Simulation summary

Crystal	System	Functional	Remark	Average length of the bonds undergoing the stretching vibration [Å]	Axial component of the bond's Cartesian interatomic force constant [eV/Å²]	Fraction of the band's vibrational character from the assigned motion [%]
amorphous SiO<sub>2</sub> surface with 4.1 OH groups per nm²	band of the Si-O stretch of OH bonded to Si (mixed with the motion of the slab's own bonds; one mode per cell) at the reacting site after the step O-H* + O-SiCl3* → (O)2SiCl2* + HCl (earlier: SiCl4 binds at O-H and loses Cl as HCl), 1.5 nm² cell	r²SCAN+rVV10	one small patch, and a learned potential made the glass; the product may have lower forms	1.600	31.3	66